Simulation summary

At the r²SCAN+rVV10 level, the band of the O-C stretch of CH3 bonded to O (2 modes per cell) at the reacting site after the step N-H* + SiPh(OMe)3 → N-SiPh(OMe)2* + MeOH on β-phase Si3N4 (0001) surface with areal densities of 6.0 NH2/nm² and 6.0 NH/nm² (1.5 nm² supercell) (remark: the product may have lower forms) shows a mean length of the stretching bonds of 1.424 Å, a Cartesian force constant between the bond's two atoms (along the bond) of 20.8 eV/Å² and a share of the named motion in the band of 75 %.
At the r²SCAN+rVV10 level, the band of the Si-O stretch of OH bonded to Si (mixed with the motion of the slab's own bonds; bend of OH bonded to Si; the higher in wavenumber of 2 such; 2 modes per cell) at the reacting site before the step O-MoCl4* + BEt3 → O-MoEtCl3* + BEt2Cl (earlier: MoCl5 binds at O-H and loses Cl as HCl) on hydroxylated (101) face of α-cristobalite SiO2 with 4.9 OH nm⁻² present as single silanols (1.6 nm² supercell) shows a mean length of the stretching bonds of 1.623 Å, a Cartesian force constant between the bond's two atoms (along the bond) of 27.1 eV/Å² and a share of the named motion in the band of 50 %.